{"compound": "Ag₂TeCl₆", "space_group": "R-3, rhombohedral", "method": "TASK", "calculated band gap [eV]": 3.14}
{"compound": "Gd₂Ba₃Se₆", "space_group": "I4/mmm, tetragonal", "system": "on the lattice of Ba3Lu2Se6", "method": "PBEsol+SOC", "largest spin moment on one atom [μB]": 6.729, "largest orbital moment on one atom, in size [μB]": 0.043}